Simulation summary

Q: What does ωB97M-V//ωB97X-D3(BJ) give for the gas-phase dissociative electron attachment e⁻ + Si(vinyl)Cl3 → SiCl3 + C2H3⁻ (remark: not checked against measurements)?
A: The thermochemical threshold energy at 0 K is 3.65 eV.